DFT results

Rb₂P₂MnS₆ in P2₁/c, monoclinic, (010) face, 12.2 Å film; LDA; CBM depth below vacuum: 2.94 eV
RbInP in C2/m, monoclinic, (010) face, 4.2 Å film; r2SCAN+rVV10+SOC; CBM depth below vacuum: 1.57 eV
NaSO₂Br in P2₁/m, monoclinic, (010) face, 11.0 Å film; r²SCAN; CBM depth below vacuum: 4.27 eV
Rb₂Au₂SeTe in Amm2, orthorhombic, (010) face, 7.0 Å film; SG4 (remark: doubtful: the cells may differ in a second way, such as a distortion that only some of them made, so their differences needn't come from the stated change); CBM depth below vacuum: 2.58 eV